DFT results

crystal  symmetry  theory  remark  result
Zr4TiZn  Cmmm  DFT (r2SCAN)  -  total magnetic moment per atom 0.48 μB per atom
Ba3In2Mg7  P2/m  DFT (r2SCAN)  -  ρλ along the worst axis 41.7 ×10⁻¹⁶ Ω m²
CsGdHgTe3  Cmcm  r²SCAN+rVV10  -  magnitude of the Gd quadrupole coupling constant 215 MHz; highest NQR transition frequency for Gd 109 MHz
Au2La3Sn4  C2/m  DFT (r2SCAN)  -  optical dielectric constant (real part, 633 nm) 3.9; imaginary permittivity ε″ at 633 nm 15
cobalt(III) phosphate (CoPO4)  C222_1  r²SCAN+U  -  VB1–VB2 splitting in the spin channel of the VBM 0.07 eV
Hf2Zn6Zr  P6/mmm  DFT (r2SCAN)  -  5d-projected local density of states at the Fermi level per eV per hafnium atom 1.35; 4d-projected local density of states at the Fermi level per eV per zirconium atom 1.52; 3d-projected local density of states at the Fermi level per eV per zinc atom 0.023
Br6SbY  C2  r²SCAN+rVV10  -  formation energy from the elements -1.39 eV/atom
CaCu2O4  I4_1/a  DFT (r2SCAN)  -  Pugh's ratio B/G 2.20; longitudinal sound velocity v_L 6.49 km/s; sound velocity v_T (shear mode) 3.45 km/s; average speed of sound 3.86 km/s; Debye temp. 518 K; κ_L,min 1.5 W/m-K
CmPdCuSi2  I-4m2  DFT (r2SCAN)  -  plasma frequency 4.58 eV; rms Fermi velocity ⟨v_F²⟩^(1/2) 6.27 ×10⁵ m/s; product of electrical resistivity ρ and carrier mean free path λ 15.4 ×10⁻¹⁶ Ω m²; lowest Drude plasma frequency 4.07 eV; maximum Drude plasma frequency 5.46 eV; resistivity–mean free path product along the best axis 11.1 ×10⁻¹⁶ Ω m²
Ce3ONSe2  C2/m  DFT (r2SCAN)  -  m_e* (DOS) 1.9 m0; effective density of states at the conduction band edge at 300 K 6.7e+19 cm⁻³; spacing of the two lowest conduction bands in the spin channel of the CBM 0.18 eV; spin splitting between the conduction band edges 0.10 eV; m_h* 37 m0; density-of-states mass m_d* for holes 15 m0
CeCuF5  C2/c  hybrid DFT (HSE06)  -  maximum absolute local magnetic moment on Ce (atomic-sphere integration) 0.93 μB; maximum absolute local magnetic moment on Cu (atomic-sphere integration) 0.84 μB
MnTeO2  R-3m  r²SCAN+U  -  Im ε_inter at ħω = 0.5 eV 35; Im ε_inter at ħω = 0.75 eV 33; Im ε_inter at ħω = 1 eV 39; Im ε_inter at ħω = 1.25 eV 25; Im ε_inter at ħω = 1.5 eV 15; Im ε_inter at ħω = 2 eV 6.4
C12H14I2N2Zn  C2/c  r²SCAN+rVV10  -  nitrogen electric field gradient (V_zz) -5.16 ×10²¹ V/m²; (V_xx − V_yy)/V_zz at the N site 0.41; magnitude of the N quadrupole coupling constant 2.55 MHz; highest NQR transition frequency for N 2.17 MHz; zinc electric field gradient (V_zz) -2.72 ×10²¹ V/m²; (V_xx − V_yy)/V_zz at the Zn site 0.24
La6MnTe2  P-62m  r²SCAN+rVV10  -  manganese electric field gradient (V_zz) 2.71 ×10²¹ V/m²; (V_xx − V_yy)/V_zz at the Mn site 0.00; magnitude of the Mn quadrupole coupling constant 21.6 MHz; highest NQR transition frequency for Mn 6.48 MHz; tellurium electric field gradient (V_zz) -2.41 ×10²¹ V/m²; (V_xx − V_yy)/V_zz at the Te site 0.00
AlO8TlV2  C2/m  DFT (r2SCAN)  -  number of 3d electrons per vanadium atom in filled states 2.9; mean energy of the filled vanadium 3d states measured from the valence band edge -3.15 eV; number of 2p electrons per oxygen atom in filled states 4.8; mean energy of the filled oxygen 2p states measured from the valence band edge -2.32 eV
Yb2FeAl3  R-3m  DFT (r2SCAN)  -  number of 5d electrons per ytterbium atom in filled states 2.0; centroid of the occupied Yb 5d PDOS (E_F = 0) -2.66 eV; number of 4f electrons per ytterbium atom in filled states 13.7; centroid of the occupied Yb 4f PDOS (E_F = 0) -0.40 eV; number of 3d electrons per iron atom in filled states 6.6; centroid of the occupied Fe 3d PDOS (E_F = 0) -2.75 eV
Rb3MoF7  Cm  r²SCAN+U  -  effective mass of electrons 9.30 m0
CCo2CrZn  P4/mmm  DFT (r2SCAN)  -  plasma frequency 3.57 eV; rms Fermi velocity ⟨v_F²⟩^(1/2) 2.72 ×10⁵ m/s; product of electrical resistivity ρ and carrier mean free path λ 11.9 ×10⁻¹⁶ Ω m²; lowest Drude plasma frequency 2.44 eV; maximum Drude plasma frequency 5.12 eV; resistivity–mean free path product along the best axis 5.86 ×10⁻¹⁶ Ω m²
Sr2U2O7  Imma  r²SCAN+U  -  magnitude of m_s(U) with SOC 0.82 μB
AlHf5Zn4  P4/mmm  DFT (r2SCAN)  -  formation energy from the elements -0.24 eV/atom
GdYPt4Sn2  P-6m2  DFT (r2SCAN)  -  formation energy from the elements -1.06 eV/atom
CrCoB  Pnma  DFT (r2SCAN)  -  3d-projected local density of states at the Fermi level per eV per chromium atom 0.69; 3d-projected local density of states at the Fermi level per eV per cobalt atom 0.52; 2p-projected local density of states at the Fermi level per eV per boron atom 0.13
manganese aluminum germanide (MnAlGe)  Cm  DFT (r2SCAN)  -  3d-projected local density of states at the Fermi level per eV per manganese atom 0.46; 3p-projected local density of states at the Fermi level per eV per aluminum atom 0.13; 4s-projected local density of states at the Fermi level per eV per germanium atom 0.041; 4p-projected local density of states at the Fermi level per eV per germanium atom 0.15
Br8Pb3Ra  Pm-3m  r²SCAN+rVV10  -  m_e* (DOS) 0.96 m0; effective density of states at the conduction band edge at 300 K 2.3e+19 cm⁻³; E_CB2 − E_CB1 0.75 eV; m_h* 1.4 m0; density-of-states mass m_d* for holes 4.8 m0; N_V (300 K) 2.6e+20 cm⁻³
AlAs2In  R3m  r²SCAN+rVV10  -  magnitude of the Al quadrupole coupling constant 0.951 MHz; highest NQR transition frequency for Al 0.285 MHz
CsFePuCl6  C2  r²SCAN+U+rVV10  -  mean atomic volume 33.8 Å^3/atom
Ru2ZnZr  P4/mmm  DFT (r2SCAN)  -  wavelength of the dip in reflectivity 590 nm; R_min at the reflectivity dip 34 %
S8YZr4  R-3m  DFT (r2SCAN)  -  R at λ = 450 nm 39 %; R at λ = 550 nm 26 %; R at λ = 633 nm 16 %; R at λ = 650 nm 15 %
NaSc(BH4)4  Cmcm  DFT (r2SCAN)  -  m_e* (DOS) 2.8 m0; effective density of states at the conduction band edge at 300 K 1.2e+20 cm⁻³; E_CB2 − E_CB1 0.00 eV; m_h* 4.2 m0; density-of-states mass m_d* for holes 3.5 m0; N_V (300 K) 1.7e+20 cm⁻³
Cu3Si  Pm-3n  DFT (r2SCAN)  metallic, and in good metals electrons carry most of the heat  Pugh's ratio B/G 4.32; longitudinal sound velocity v_L 5.28 km/s; sound velocity v_T (shear mode) 2.22 km/s; average speed of sound 2.51 km/s; Debye temp. 328 K; κ_L,min 1.0 W/m-K
Ac3PaRb3Se8  R-3m  r²SCAN+rVV10  -  VB1–VB2 splitting in the spin channel of the VBM 1.83 eV; energy separation between the spin-up and spin-down valence-band maxima 1.87 eV
Br6Li2Zr  P-31m  r²SCAN+rVV10  -  energy above hull (E_hull) 0.0 meV/atom; atomization energy per atom 3.69 eV/atom; ρ_calc 4.06 g/cm^3